rVV10 gives trigonal tin platinum selenide Sn$_2$PtSe$_6$ in P$\bar{3}$1m a calculated minimum direct band gap of 0.333 eV.
vdW-DF3-opt1 predicts that monoclinic rubidium telluride Rb$_2$Te$_5$ in C2/m has a calculated minimum direct band gap of 0.581 eV.
HSE06 predicts that trigonal barium strontium arsenide Ba$_2$SrAs$_2$ in P$\bar{3}$m1 has a calculated minimum direct band gap of 1.200 eV.
r2SCANh+SOC predicts that rhombohedral Al$_7$PAs$_5$Sb in R3m has a calculated minimum direct band gap of 1.491 eV.
B1WC gives hexagonal yttrium indium oxide YInO$_3$ in P6$_3$/mmc (at the lattice parameters of LaInO$_3$) a calculated minimum direct band gap of 3.326 eV.
HSE06 gives tetragonal AgHg$_2$BSe$_4$ in I$\bar{4}$ ((001)-plane biaxial strain: +1.6%, cell clamped out of plane) a calculated minimum direct band gap of 0.560 eV, a ΔE vs. the undeformed cell of 4.812 meV/atom and an average in-plane normal stress (+ tensile, − compressive) of 1.956 GPa.
HISS+SOC gives rhombohedral Ga$_5$Al$_2$SbAs$_6$ in R3m (uniaxial strain ε = +1% along [11$\bar{2}$0]) a calculated minimum direct band gap of 0.705 eV, a ΔE vs. the undeformed cell of 0.977 meV/atom and a uniaxial stress σ (positive in tension) of 1.303 GPa.
LDA predicts that tetragonal AlPSe$_4$ in I$\bar{4}$ has a calculated minimum direct band gap of 1.470 eV.
DD-r2SCANH gives rhombohedral Ga$_3$AlPAs$_3$ in R3m a calculated minimum direct band gap of 1.928 eV.
HSE06 predicts that zinc-blende InSb in F$\bar{4}$3m (uniaxial strain ε = +3.6% along [110]) (remark: doubtful: the gap is so narrow that the bands may be crossed or inverted) has a calculated minimum direct band gap of 0.147 eV. In experiments on unstrained InSb (cubic, F-43m), the band gap is 0.18 eV (300 K).
HSE06 predicts that tetragonal magnesium zinc oxide Mg$_2$ZnO$_3$ in P4/nmm (uniaxial strain ∥ [100]: +3%, transverse dimensions constant) has a calculated minimum direct band gap of 4.616 eV.
PBEsol predicts that BaCaAg2Te2F2 in P4mm has a calculated minimum direct band gap of 1.328 eV.
r2SCAN+D3(BJ)-ATM gives orthorhombic yttrium scandium oxide YScO$_3$ in Imma a calculated minimum direct band gap of 4.226 eV.
DD-PBE0 predicts that rhombohedral Cd$_6$S$_5$Se in R3m has a calculated minimum direct band gap of 1.879 eV.
GW (G0W0 from r2SCAN) gives Y5InN6 in P2/m (+0.8% biaxial strain in the (010) plane) a calculated minimum direct band gap of 1.309 eV.
GW (G0W0 from HSE06) gives tetragonal BaO2 in I4/mmm (-3% biaxial strain in the (110) plane) a calculated minimum direct band gap of 4.336 eV.